First-principles data

optB86b-vdW on r2SCAN geometries predicts that Si migration by the vacancy mechanism in IrSi (Pnma) (self-diffusion, axes b < a < c, rich limits set by the pure elements or spontaneous vacancies, ignoring other compounds) (remark: the same calculation in r2SCAN missed its lab check; diffusion in real samples may be far faster) has a diffusion activation energy at the equilibrium vacancy concentration under Ir-rich conditions of 3.31 eV and a diffusion activation energy at the equilibrium vacancy concentration under Si-rich conditions of 4.60 eV.
r²SCAN gives Sc diffusion by exchange with a vacancy in cubic tungsten (W) (Im3̄m, no. 229) (W-site substitutional–vacancy pair, vacancy also on the W site) (remark: this method missed its lab check on differences between solutes) a diffusion activation energy at the equilibrium vacancy concentration of 5.40 eV and an activation energy of diffusion at a fixed vacancy concentration of 1.79 eV.
PBEsol on r2SCAN geometries gives In diffusion by exchange with a vacancy in cubic hafnium nitride (HfN) (Fm3̄m, no. 225) (N sublattice, paired with V_N, rich limits at the elemental references or the onset of spontaneous vacancy formation, other compounds not considered) (remark: the same calculation in r2SCAN missed its lab check; diffusion in real samples may be far faster) a diffusion activation energy at the equilibrium vacancy concentration under Hf-rich conditions of 3.00 eV and a diffusion activation energy at the equilibrium vacancy concentration under N-rich conditions of 4.90 eV.
r²SCAN gives Zn diffusion by exchange with a vacancy in cubic Mo₃Al (Pm3̄n, no. 223) (Mo sublattice, paired with V_Mo, rich limits at the elemental references or the onset of spontaneous vacancy formation, other compounds not considered) (remark: this method missed its lab check; an upper bound; diffusion in real samples may be far faster) a diffusion activation energy at the equilibrium vacancy concentration under Mo-rich conditions of 5.92 eV and a diffusion activation energy at the equilibrium vacancy concentration under Al-rich conditions of 5.58 eV.
PBEsol on r2SCAN geometries predicts that Hf diffusion by exchange with a vacancy in hexagonal vanadium aluminum carbide (V₂AlC) (P6₃/mmc, no. 194) (Al-site substitutional–vacancy pair, vacancy also on the Al site) (remark: the same calculation in r2SCAN missed its lab check; diffusion in real samples may be far faster) has a Q with thermal equilibrium vacancies (relative to bulk Al) of 3.81 eV.
optB86b-vdW on r2SCAN geometries predicts that La diffusion by exchange with a vacancy in tetragonal dititanium nitride (Ti₂N) (P4₂/mnm, no. 136) (Ti sublattice, paired with V_Ti, rich limits at the elemental references or the onset of spontaneous vacancy formation, other compounds not considered) (remark: the same calculation in r2SCAN missed its lab check; diffusion in real samples may be far faster) has a diffusion activation energy at the equilibrium vacancy concentration under Ti-rich conditions of 5.49 eV and a diffusion activation energy at the equilibrium vacancy concentration under N-rich conditions of 3.31 eV.
RPBE on r2SCAN geometries predicts that Bi diffusion by exchange with a vacancy in tetragonal TiTaN₂ (I4₁/amd, no. 141) (ordered-alloy cell, substitutional defect at N as a complex with a N monovacancy) (remark: the same calculation in r2SCAN missed its lab check; diffusion in real samples may be far faster) has a diffusion activation energy at the equilibrium vacancy concentration, N₂ reference of 3.18 eV.
optB86b-vdW on r2SCAN geometries gives Ca migration by the vacancy mechanism in Ta (Im-3m) (on Ta's site, paired with a vacancy of Ta) (remark: the same calculation in r2SCAN missed its lab check on differences between solutes; may not be converged with the cell's size) a diffusion activation energy at the equilibrium vacancy concentration of 3.12 eV and an activation energy of diffusion at a fixed vacancy concentration of -0.06 eV.
PBEsol on r2SCAN geometries predicts that Mn diffusion by exchange with a vacancy in cubic trimolybdenum silicide (Mo₃Si) (Pm3̄n, no. 223) (Mo sublattice, paired with V_Mo, rich limits at the elemental references or the onset of spontaneous vacancy formation, other compounds not considered) (remark: the same calculation in r2SCAN missed its lab check; an upper bound; diffusion in real samples may be far faster) has a diffusion activation energy at the equilibrium vacancy concentration under Mo-rich conditions of 4.67 eV and a diffusion activation energy at the equilibrium vacancy concentration under Si-rich conditions of 4.17 eV.
PBEsol on r2SCAN geometries gives Hf diffusion by exchange with a vacancy in cubic ScAl (Pm3̄m, no. 221) (Sc sublattice, paired with V_Sc, rich limits at the elemental references or the onset of spontaneous vacancy formation, other compounds not considered) (remark: the same calculation in r2SCAN missed its lab check; the whole cell distorts, so it may depend on the cell's size; diffusion in real samples may be far faster) a diffusion activation energy at the equilibrium vacancy concentration under Sc-rich conditions of 3.07 eV and a diffusion activation energy at the equilibrium vacancy concentration under Al-rich conditions of 2.13 eV.
PBEsol on r2SCAN geometries predicts that vanadium diffusion by exchange with a vacancy in hexagonal Ti₂AlN (P6₃/mmc, no. 194) (Al-site substitutional–vacancy pair, vacancy also on the Al site) (remark: the same calculation in r2SCAN missed its lab check; an upper bound; diffusion in real samples may be far faster) has a Q with thermal equilibrium vacancies (relative to bulk Al) of 4.10 eV.
optB86b-vdW on r2SCAN geometries predicts that K diffusion by exchange with a vacancy in hexagonal titanium (Ti) (P6₃/mmc, no. 194) (Ti-site substitutional–vacancy pair, vacancy also on the Ti site) (remark: the same calculation in r2SCAN missed its lab check on differences between solutes; a structure wasn't relaxed in its final electronic state) has a diffusion activation energy at the equilibrium vacancy concentration of 2.33 eV and an activation energy of diffusion at a fixed vacancy concentration of 0.15 eV.